| crystal | symmetry | measured | method | energy of formation [eV per atom] |
|---|---|---|---|---|
| B$_{2}$Ti$_{2}$Zn | P-6m2 | - | r2SCAN meta-GGA | -0.68 |
| Lu$_{2}$MnO$_{4}$ | Fd-3m | - | r²SCAN+U | -3.31 |
| YWO4 | P-1 | - | r²SCANh | -2.91 |
| NiBe5B | P4/mmm | - | r2SCAN meta-GGA | -0.16 |
| O$_{3}$PuV | Pnma | - | r²SCAN+U | -3.08 |
| F$_{6}$NaSb | R-3 | F6NaSb (Fm-3m): formation enthalpy = -2060 kJ/mol (298 K) | HSE06 hybrid DFT | -2.62 |
| YbLuGa4 | P-3m1 | - | r2SCAN meta-GGA | -0.63 |
| La$_{4}$N$_{4}$OSr | Immm | - | HSE06 hybrid DFT | -1.63 |
| AgF$_{6}$LiSn | R3 | - | r2SCAN meta-GGA | -2.50 |
| Ir9Cu | R-3m | - | DFT (PBE) | 0.02 |
| Ho3Pd4Si4 | Immm | - | DFT (PBE) | -0.95 |
| Rb$_{2}$Te$_{4}$Zn$_{3}$ | Ibam | - | r²SCAN+rVV10 | -0.82 |